Calculated properties

According to rev-vdW-DF2, a 3-monolayer WSe2 film with AbA–BcB–CaC stacking order (bottom-up stacking notation, uppercase anions, clamped-ion calculation in an external out-of-plane field D/ε0 (up is positive), top-minus-bottom vacuum potential difference with the external ramp removed) (remark: not checked against measurements) has a dipole potential step at E_ext = -2 V/nm of -3509.4 mV, a dipole potential step at E_ext = -1 V/nm of -1807.5 mV, a dipole potential step at E_ext = -0.4 V/nm of -787.1 mV, a dipole potential step at E_ext = 0 V/nm of -106.7 mV, a dipole potential step at E_ext = 0.4 V/nm of 573.7 mV and a dipole potential step at E_ext = 1 V/nm of 1594.2 mV.